DFT results

Compound; Symmetry; System; Theory; Remark; Result
TaNi3; R-3m, rhombohedral; (0001) facet, thickness t = 19.2 Å; GGA-PBEsol; -; D(E) averaged from about 0.2 eV below to about 0.2 eV above E_F 0.425 states/eV per atom
Ca3Mg2Al7; -; (100) surface slab, approximately 14 Å thick, indexed in the unit cell of the ordered structure; r²SCAN; doubtful: a label or description may not fit the structure that was computed; D(E) averaged from about 0.2 eV below to about 0.2 eV above E_F 0.398 states/eV per atom
Au3Ag6In2; -; (001) surface slab, around 10 Å in thickness, indices relative to the ordered structure's axes, outermost Ag exchanged for Cu; GGA-PBEsol; doubtful; D(E) averaged from about 0.2 eV below to about 0.2 eV above E_F 0.310 states/eV per atom
Mn2Fe3Al3; Immm, orthorhombic; -; HSE; -; D(E) averaged from about 0.2 eV below to about 0.2 eV above E_F 0.311 states/eV per atom
SrVCoP2; I-4m2, tetragonal; -; vdW-DF-cx; -; "D(E) averaged from about 0.2 eV below to about 0.2 eV above E_F 0.844 states/eV per atom; spin polarisation in the vicinity of the Fermi level 27.00 %; largest atomic spin magnetic moment 0.425 Bohr magnetons"
Ba3Ga2Ge2; Immm, orthorhombic; -; r2SCAN+SOC; -; D(E) averaged from about 0.2 eV below to about 0.2 eV above E_F 0.335 states/eV per atom
Ag2Al; P4/nmm, tetragonal; (1 0 0) facet, thickness t = 4.3 Å; GGA-PBEsol; doubtful; D(E) averaged from about 0.2 eV below to about 0.2 eV above E_F 0.416 states/eV per atom
SrPd4Bi2; -; (001) surface slab, around 11 Å in thickness, indices relative to the ordered structure's axes, outermost Bi exchanged for Sb; N12; -; D(E) averaged from about 0.2 eV below to about 0.2 eV above E_F 0.620 states/eV per atom
BaCuSn; P4/nmm, tetragonal; (1 0 0) facet, thickness t = 4.7 Å; GGA-PBEsol; doubtful; D(E) averaged from about 0.2 eV below to about 0.2 eV above E_F 0.655 states/eV per atom
Ti2VSi2Ge; Cmmm, orthorhombic; -; DFT-LDA; -; D(E) averaged from about 0.2 eV below to about 0.2 eV above E_F 0.642 states/eV per atom
Mg2CuAl; -; (0001) surface slab, approximately 13 Å thick, indexed in the unit cell of the ordered structure; vdW-DF3-opt2; -; D(E) averaged from about 0.2 eV below to about 0.2 eV above E_F 0.347 states/eV per atom
VMnGa; I4mm, tetragonal; -; r²SCAN; -; "D(E) averaged from about 0.2 eV below to about 0.2 eV above E_F 0.960 states/eV per atom; average Fermi velocity 2.383 10⁵ m/s; Voigt–Reuss–Hill shear modulus 100.1 GPa; Hill Young's modulus E_H 257.0 GPa; second-order elastic constant C11 324.0 GPa; second-order elastic constant C12 149.5 GPa"
ScHf2Si2; P4/mbm, tetragonal; (1 0 0) facet, thickness t = 7.0 Å; GGA-PBEsol; -; D(E) averaged from about 0.2 eV below to about 0.2 eV above E_F 1.124 states/eV per atom
HfTaC2; P4/nmm, tetragonal; (1 0 0) facet, thickness t = 8.0 Å; HSE12s; -; D(E) averaged from about 0.2 eV below to about 0.2 eV above E_F 0.234 states/eV per atom
MoVTe4; Cm, monoclinic; -; HSE06+D3(BJ); -; D(E) averaged from about 0.2 eV below to about 0.2 eV above E_F 0.307 states/eV per atom
Y2PdGa; Fm-3m, cubic; (1 1 0) facet, thickness t = 5.0 Å; r²SCAN; -; D(E) averaged from about 0.2 eV below to about 0.2 eV above E_F 0.967 states/eV per atom
Cs2NbCl4I2; I4/mmm, tetragonal; (1 0 0) facet, thickness t = 15.4 Å; r²SCAN; -; D(E) averaged from about 0.2 eV below to about 0.2 eV above E_F 1.132 states/eV per atom
VPd2Ag; P4/mmm, tetragonal; (1 1 0) facet, thickness t = 7.8 Å; HSE; doubtful; D(E) averaged from about 0.2 eV below to about 0.2 eV above E_F 0.499 states/eV per atom
PdAuBi4; P2_1/c, monoclinic; (0 1 0) facet, thickness t = 3.4 Å; HSE; -; D(E) averaged from about 0.2 eV below to about 0.2 eV above E_F 0.349 states/eV per atom
Pd3AuSn6; R-3m, rhombohedral; (11-20) facet, thickness t = 8.8 Å; rev-vdW-DF2; doubtful; D(E) averaged from about 0.2 eV below to about 0.2 eV above E_F 0.448 states/eV per atom
La2InGa; Fm-3m, cubic; (1 1 0) facet, thickness t = 8.1 Å; HSE12; -; D(E) averaged from about 0.2 eV below to about 0.2 eV above E_F 0.866 states/eV per atom
TiIrO4; Pmn2_1, orthorhombic; (1 0 0) facet, thickness t = 9.2 Å; DFT-LDA; -; D(E) averaged from about 0.2 eV below to about 0.2 eV above E_F 0.490 states/eV per atom
SrMgPdAg; R3m; (11-20) surface, 4.6 Å film; r²SCAN; -; D(E) averaged from about 0.2 eV below to about 0.2 eV above E_F 0.374 states/eV per atom
SrHfB2C2; P-3m1, trigonal; -; GGA-PBEsol; -; D(E) averaged from about 0.2 eV below to about 0.2 eV above E_F 0.164 states/eV per atom